As substituting for Si at the Σ19 (331)[1-10] symmetric tilt grain boundary in diamond-cubic Si, charge 0, one solute atom per 0.97 nm² by DD-PBE0 (remark: not checked against measurements; a carrier is delocalized, so it depends on the cell's size; its electronic state is unsure) -> E_seg,min (from a bulk Si substitutional site, negative if bound) -0.22 eV